Calculated properties

crystal  system  theory  remark  result
a-GaZnO (Ga:Zn = 1:2)  O atom (bonded to 4 Zn; 2.90 Å from the defect) at an O vacancy holding two H (charge 0; as two H on metals; the missing O was bonded to 1 Ga and 3 Zn; nearest metals Zn at 2.0 Å, Ga at 2.2 Å, Zn at 2.3 Å, Zn at 2.3 Å and Ga at 3.3 Å)  r2SCAN  not checked against measurements; a learned potential made the glass; with the core hole its sign may differ  initial-state O 1s binding-energy shift (relative to its element's mean in the defect-free film) -0.12 eV; initial-state O 1s binding-energy shift (relative to the same atom without the defect) 0.01 eV
adsorbate-free Ru(0001)  band of the bend of CH bonded to two C and Co (the 2nd highest in wavenumber of 6 such; one mode per cell) at the reacting site after the step CoCp(CO)2 → Co(C5H5)(CO)* + CO*, 1.0 nm² surface cell  r2SCAN+rVV10  such values missed their lab check in r2SCAN+rVV10; the product may have lower forms  harmonic wavenumber 1272 cm-1; harmonic wavenumber with D in place of H 998 cm-1
Pt at the Σ19 (116)[1-10] STGB in bcc Mo  1 solute atom per 0.61 nm²  RPBE  the same calculation in r2SCAN missed its lab check  segregation energy from a substitutional site in bulk Mo (negative if bound) (most stable site) -1.54 eV
HCOO(ads) on Ir(211) precovered with cyclopentadienyl (Cp) groups at 1.6 per nm²  supercell area of 1.82 nm²  optB88-vdW//rev-vdW-DF2  the same calculation in rev-vdW-DF2 missed its lab check on clean surfaces  formation energy (against H2O(g), CH4(g) and H2(g)) 0.33 eV
α-cristobalite SiO2(101) with a single-silanol surface concentration of 4.9 × 10¹⁴ cm⁻²  reaction O-AlEt2* + H → O-AlEt* + C2H6 (ligand's removal by a hydrogen atom; following O-H* + AlEt3 → O-AlEt2* + C2H6; the grafted Al is bonded to one O and one OH of the surface), cell area 1.63 nm²  HSE06-D3(BJ)//r2SCAN+rVV10  -  lowest unoccupied level of the slab (after the step, with any gaseous product gone, relative to vacuum) -1.97 eV
the third transition state in the aqueous cleavage of the Si-Si bond of SiH2(OH)-SiH3 (a cluster model of silicon) by NH2O⁻  3 further explicit waters, etchant at 1 mol/L, associative path; at this point: H transfer  ωB97M-V/SMD//B3LYP-D4  -  intrinsic atomic orbital charge on the central Si 1.33 e; intrinsic atomic orbital charge on the leaving Si -0.05 e
monoclinic hafnium oxide  complex formed by Hf-site La and a Li interstitial, charge +2, spin 1, about C1 symmetry, nucleus: O with 1 O at 2.10 Å and 4 Hf at 2.17 to 2.49 Å, 4.81 Å from the atom with the most spin  r2SCAN on HSE06 geometries  -  quadrupole coupling eQVzz/h of ¹⁷O -6.47 MHz; net spin on the atom (in its Voronoi cell) 0.432 electrons
otherwise H-covered Si(001)-(2×1) with SB steps (rebonded)  reaction GeCl4(g) → GeCl3* + Cl* (dissociative adsorption) at the two atoms of the upper terrace's last dimer (bare Si and bare Si), 4.73 nm² supercell  RPBE//r2SCAN+rVV10  r2SCAN+rVV10 missed its lab check on barriers  activation barrier (from the adsorbed state) 0.17 eV; transition-state energy (relative to the separated reactants) 0.43 eV; reverse barrier 2.70 eV; overall barrier (largest rise from any state to a later one) 0.43 eV
Ge(100)-p(2×2) (clean, buckled dimers)  O atom (bonded to H and C) of intact adsorbed CF3COOH, areal coverage of 0.78 per square nanometer  HSE06 ΔSCF on r2SCAN+rVV10 geometries  -  core-level O 1s binding energy (from the vacuum level of the adsorbate-free surface, calibrated to one measured line) 537.38 eV
bare Rh(111) substrate  ordered monolayer of the phosphonic acid C18H39O3P (R-PO(OH)2 → RPO3H* + ½ H2, R = octadecyl), 4.02 molecules/nm², 1 per cell  rev-vdW-DF2  not checked against measurements  reaction energy per molecule (from the uncoated surface and the gas, negative if favourable) -2.94 eV; reaction energy per area (from the uncoated surface and the gas, negative if favourable) -11.8 eV/nm²; work function of the uncoated surface 5.45 eV
NH2/NH-terminated β-Si3N4(0001) (6.0 NH2 nm⁻², 6.0 NH nm⁻²)  band of the rock of NH2 bonded to Si (the 2nd highest in wavenumber of 3 such; one mode per cell) at the reacting site before the step N-H* + N-Hf(NH2)3* → (N)2Hf(NH2)2* + NH3 (earlier: HfCl4 binds at N-H and loses Cl as HCl, then NH3 replaces the grafted group's Cl with NH2, releasing HCl (three times)), 1.5 nm² surface cell  r2SCAN+rVV10  such values missed their lab check in r2SCAN+rVV10  harmonic wavenumber 925 cm-1
a-InZnO (In:Zn = 1:1)  In atom (bonded to 6 O at 2.17 to 2.45 Å), quenched sample no. 5, free of defects  HSE06 on r2SCAN geometries  such values missed their lab check, which had only other elements; a learned potential made the glass  quadrupole coupling C_Q of ¹¹⁵In -127 MHz
a shorted capacitor of polar (Pca21) ZrO2 (001) between Ti-ended TiN(111) electrodes  8 cation planes thick, rock-salt TiN strained to fit the film, abrupt single-domain model, polarization counted from cubic fluorite, with 1/2 F added for each outermost cation at its top interface, polarized away from the top interface, at the interface that the polarization points away from  r2SCAN+rVV10  not checked against measurements  areal density of contacts from the film's F to the electrode's Ti 7.5 per nm²; shortest length of contacts from the film's F to the electrode's Ti 2.02 Å; mean length of contacts from the film's F to the electrode's Ti 2.25 Å; areal density of contacts from the film's O to the electrode's Ti 22.5 per nm²; shortest length of contacts from the film's O to the electrode's Ti 2.07 Å; mean length of contacts from the film's O to the electrode's Ti 2.16 Å
cleavage of fluorine from surface-bound Al(CH3)F2, with Al(CH3)F and F both staying adsorbed, on Ni2Al3(10-11) terminated by aluminum  -  harmonic transition-state theory on r2SCAN+rVV10//rev-vdW-DF2  the same calculation in rev-vdW-DF2 missed its lab check on barriers  log10 of the forward rate constant in s⁻¹ (200 °C) 6.8; log10 of the forward rate constant in s⁻¹ (300 °C) 7.9; log10 of the forward rate constant in s⁻¹ (400 °C) 8.7; log10 of the backward rate constant in s⁻¹ (300 °C, per site at unit coverages) 10.9; log10 of the reaction probability per collision from the gas (300 °C) 0.0
the reaction Co(tmeda)Cl2* → Co(tmeda)Cl* + Cl* on Co/Si-terminated CoSi(100) precovered with 5.1 CH3 per nm²  1.56 nm² cell, tmeda: tetramethylethylenediamine  r2SCAN+rVV10//rev-vdW-DF2  the same calculation in rev-vdW-DF2 missed its lab check on clean surfaces' barriers; the energy of spin polarization is rev-vdW-DF2's; the barrier may be too high, as the path starts above the reactants' lowest state; the slab's lower magnetic state isn't used; may be off by tenths of an eV, from the treatment of spin  activation barrier from the adsorbed reactant 1.01 eV
SiO2 on the polar faces of 4H-SiC  C atom (bonded to 1 B at 1.66 Å and 3 Si at 1.88 to 1.98 Å; bonded to the added B; 1.3 Å into the 4H-SiC from the interface at the Si face (0001) of 4H-SiC) at a Si dangling bond (backed by three C) with B in place of the Si (charge 0; 1.2 Å into the 4H-SiC from the interface at the Si face (0001) of 4H-SiC) in a stack  HSE06 ΔSCF  atoms' shifts narrowly missed their lab check; one small model of the interface  core-level C 1s binding-energy shift (relative to the same atom without the defect) 0.33 eV